Compound & Symmetry & Case & Theory & EA [eV] \\
\hline
orthorhombic Sc$_2$TeSe$_2$(010) slab & Immm & top layer Sc$_2$TeSe$_2$, then Sc$_2$TeSe$_2$, from the bulk band edges & HSE06 & 4.21 \\
B2AsP & I-42d & (001) surface, ending in half a plane of B over AsP, from the bulk band edges & r²SCAN & 3.68 \\
AgSnO(AsO4) & C2/c & (11-1) surface, ending in O over Sn, from the bulk band edges & r²SCAN & 5.18 \\
tetragonal ordered Cd$_{0.5}$Zn$_{0.5}$S(001) slab & I$\bar{4}$2d & top layer Cd (out of CdZn), then 2 S, from the bulk band edges & HSE06 & 3.43 \\
triclinic BiNiO(AsO$_4$) & P$\bar{1}$ & (12$\bar{1}$) slab, top layer O (out of 3 O), then Ni, BiO, As, O, 2 O (out of 3 O) and 3 O, from the bulk band edges & HSE06 & 2.24 \\
monoclinic AgVP$_2$S$_6$(010) slab & P2/c & top layer Ag, then 2 S, from the bulk band edges & HSE06 & 4.63 \\
WMo3Se8 & P-6m2 & (0001) surface, ending in Se over Mo, Se, Se, Mo, Se, Se and W, from the bulk band edges & r2SCAN+rVV10 & 4.17 \\
orthorhombic manganese chromate(011) slab & Cmcm & top layer 4 O, then Cr, from the bulk band edges & r2SCAN+U & 5.88 \\